- Mo$_2$S$_{10}$Sn$_2$W in Cm, sheet, 2 ML: GAM ionisation energy 5.6 eV